LDA on r2SCAN+rVV10 geometries predicts that a free-standing (101) film of 6 cation layers cut from tetragonal (P42/nmc) ZrO2 (indexed on a 3.6 × 3.6 × 5.2 Å cell, bare, doped with 1 Mg for Zr and 1 O vacancy per 45 Å² cell, dopants in the second cation layer) (remark: not checked against measurements) has a Mg solution energy with rocksalt MgO as source and monoclinic ZrO2 as sink of 0.381 eV per Mg and a vacuum-level step change ΔΔE_vac (doped minus undoped, dopant side minus opposite side) of -0.89 eV.